IrRbS₂ (P6₃/mmc, hexagonal) / SCAN / harmonic mean of the directional hole effective masses: 0.871 m_0
strontium peroxide (Pnma, orthorhombic) / r²SCAN / harmonic mean of the directional hole effective masses: 1.655 m_0
Cd₆S₂SeTe₃ (Cm, monoclinic), -1% isotropic strain within the (001) plane / mTASK / harmonic mean of the directional hole effective masses: 0.342 m_0
Hg₄N₁₂P₆S (I4̄3m, cubic) / r²SCAN / harmonic mean of the directional hole effective masses: 2.443 m_0
H₆MgSr₂ (P3̄m1, trigonal) / mBEEF (remark: doubtful) / harmonic mean of the directional hole effective masses: 0.972 m_0
AlGa₂N₃ (Cmc2₁, orthorhombic) / GLLB-SC / harmonic mean of the directional hole effective masses: 0.578 m_0
C₁₀H₁₀Cl₂HgN₆O₂ (P1̄, triclinic), under an applied pressure of 6 GPa / r2SCAN+rVV10 / harmonic mean of the directional hole effective masses: 1.325 m_0
ordered Hg₀.₂Mg₀.₈Se₀.₄Te₀.₆ (R3m, rhombohedral), uniaxial strain ∥ [112̄0]: +1.6% / AM05 / harmonic mean of the directional hole effective masses: 0.275 m_0
Y2O2Te (I4/mmm) / optB88-vdW / harmonic mean of the directional hole effective masses: 0.442 m_0
K2NiF4-type Ca2GeO4 (I4/mmm), -1.5% biaxial strain in the (001) plane / r²SCAN / harmonic mean of the directional hole effective masses: 1.282 m_0 / strain energy: 5.133 meV per atom / average in-plane stress (tensile positive): -4.409 GPa
BaBi₂Ca₂OSr (I4mm, tetragonal) / SCAN / harmonic mean of the directional hole effective masses: 0.211 m_0
CdCsF₅Rb₂ (Immm, orthorhombic), -0.75% isotropic strain within the (100) plane / GLLB-SC (remark: doubtful) / harmonic mean of the directional hole effective masses: 2.162 m_0